Formula & Symmetry & Theory & Result \\
\hline
MoNi$_{4}$Ru & Cmcm & r2SCAN & nearest neighbours (Ni–Ni) 2.33 Å; nearest neighbours (Mo–Ru) 2.49 Å \\
MgCu & R$\bar{3}$m & r2SCAN & nearest neighbours (Cu–Cu) 2.54 Å; nearest neighbours (Mg–Cu) 2.56 Å \\
Ta$_{6}$Cr$_{7}$ & R$\bar{3}$m & r2SCAN & nearest neighbours (Cr–Cr) 2.41 Å; nearest neighbours (Ta–Ta) 2.64 Å \\
CsRb$_{2}$LaI$_{6}$ & R3 & r²SCAN+rVV10 & nearest neighbours (La–I) 3.18 Å; nearest neighbours (Rb–I) 3.57 Å; nearest neighbours (Cs–I) 3.69 Å \\
Ba$_{2}$EuNpO$_{6}$ & P2$_{1}$/c & r2SCAN & nearest neighbours (Np–O) 2.10 Å; nearest neighbours (Eu–O) 2.36 Å; nearest neighbours (Ba–O) 2.68 Å \\
KNa2Tl3F6 & C2/m & r2SCAN & nearest neighbours (Na–F) 2.25 Å; nearest neighbours (Tl–F) 2.43 Å; nearest neighbours (K–F) 2.59 Å \\
MgZn$_{5}$ & P6/mmm & r2SCAN & nearest neighbours (Zn–Zn) 2.56 Å; nearest neighbours (Mg–Zn) 2.95 Å \\
Na$_{5}$Ho$_{4}$Si$_{4}$O$_{16}$F & I$\bar{4}$ & r2SCAN & nearest neighbours (Si–O) 1.62 Å; nearest neighbours (Ho–O) 2.24 Å; nearest neighbours (Na–O) 2.32 Å; nearest neighbours (Ho–F) 2.48 Å \\
Na$_{2}$Sn$_{3}$I$_{8}$ & C2/m & r²SCAN+rVV10 & nearest neighbours (Sn–I) 3.08 Å; nearest neighbours (Na–I) 3.12 Å \\
BaRh & Pnma & r2SCAN & nearest neighbours (Rh–Rh) 2.44 Å; nearest neighbours (Ba–Rh) 3.12 Å \\
Ta$_{2}$BeP & P2$_{1}$/m & r2SCAN & nearest neighbours (Be–P) 2.15 Å; nearest neighbours (Ta–Be) 2.50 Å \\
ordered K$_{1.5}$Na$_{0.5}$F$_{3}$ & C2/c & r2SCAN & nearest neighbours (F–F) 1.98 Å; nearest neighbours (Na–F) 2.15 Å; nearest neighbours (K–F) 2.59 Å \\
CsZnO & Immm & r²SCAN+rVV10 & nearest neighbours (Zn–O) 1.94 Å; nearest neighbours (Cs–O) 3.02 Å \\
TaNb$_{2}$WSe$_{8}$ & Imm2 & r²SCAN+rVV10 & nearest neighbours (W–Se) 2.55 Å; nearest neighbours (Ta–Se) 2.58 Å; nearest neighbours (Nb–Se) 2.59 Å \\
Mg$_{5}$In$_{4}$Bi & P4/mmm & r2SCAN & nearest neighbours (Mg–In) 3.13 Å; nearest neighbours (Mg–Bi) 3.21 Å \\
MoCrNi$_{14}$ & P4/mmm & r2SCAN & nearest neighbours (Ni–Ni) 2.46 Å; nearest neighbours (Cr–Ni) 2.49 Å; nearest neighbours (Mo–Ni) 2.49 Å \\
Mg$_{2}$NiIrAs$_{2}$ & Ibam & r2SCAN & nearest neighbours (Ni–As) 2.43 Å; nearest neighbours (Ir–As) 2.57 Å; nearest neighbours (Mg–As) 2.68 Å \\
EuI2 & P21/c & r²SCAN+rVV10 & nearest neighbours (Eu–I) 3.24 Å \\
Ni$_{5}$SbSe$_{2}$ & I4/mmm & r²SCAN+rVV10 & nearest neighbours (Ni–Se) 2.32 Å; nearest neighbours (Ni–Ni) 2.58 Å; nearest neighbours (Ni–Sb) 2.58 Å \\
CsRhNpS$_{3}$ & P2$_{1}$/m & r²SCAN+rVV10 & nearest neighbours (Rh–S) 2.33 Å; nearest neighbours (Np–S) 2.68 Å; nearest neighbours (Cs–S) 3.51 Å \\
Li4V2OF7 & Cm & r²SCAN+U & nearest neighbours (V–O) 1.88 Å; nearest neighbours (Li–O) 1.89 Å; nearest neighbours (Li–F) 1.91 Å \\
Mn$_{3}$O$_{2}$F$_{4}$ & C2 & r²SCAN+U & nearest neighbours (Mn–O) 1.89 Å; nearest neighbours (Mn–F) 1.98 Å \\
CaMg$_{2}$Rh$_{2}$ & P4/mbm & r2SCAN & nearest neighbours (Mg–Rh) 2.71 Å; nearest neighbours (Ca–Rh) 2.87 Å \\
Y$_{3}$CrAl$_{3}$Si$_{2}$ & P$\bar{6}$2m & r2SCAN & nearest neighbours (Al–Si) 2.68 Å; nearest neighbours (Cr–Al) 2.71 Å; nearest neighbours (Y–Cr) 2.88 Å \\
K$_{2}$(NO$_{2}$)(NO$_{3}$) & P1 & r2SCAN & nearest neighbours (N–O) 1.25 Å; nearest neighbours (K–O) 2.71 Å \\
Cs$_{2}$TlMgCl$_{5}$ & Immm & r²SCAN+rVV10 & nearest neighbours (Mg–Cl) 2.45 Å; nearest neighbours (Cs–Cl) 3.37 Å; nearest neighbours (Tl–Cl) 3.52 Å \\
Ru$_{2}$ZnP & Cmcm & r2SCAN & nearest neighbours (Ru–P) 2.30 Å; nearest neighbours (Zn–P) 2.59 Å \\
Ca$_{2}$LaCu$_{6}$ & P6/mmm & r2SCAN & nearest neighbours (Cu–Cu) 2.40 Å; nearest neighbours (Ca–Cu) 3.11 Å; nearest neighbours (La–Cu) 3.12 Å \\
Ce2Sc3Si4 & Pnma & r2SCAN & nearest neighbours (Si–Si) 2.49 Å; nearest neighbours (Sc–Si) 2.77 Å; nearest neighbours (Ce–Si) 3.00 Å \\
Sr4Fe3InO12 & Im-3m & r²SCAN+U & nearest neighbours (Fe–O) 1.83 Å; nearest neighbours (In–O) 2.08 Å; nearest neighbours (Sr–O) 2.76 Å \\
Y$_{3}$Ag$_{2}$Si$_{4}$ & C2/m & r2SCAN & nearest neighbours (Si–Si) 2.35 Å; nearest neighbours (Ag–Si) 2.44 Å; nearest neighbours (Y–Si) 3.00 Å \\
La5Ge2P2 & Cmce & r²SCAN+rVV10 & nearest neighbours (Ge–Ge) 2.72 Å; nearest neighbours (La–P) 3.01 Å \\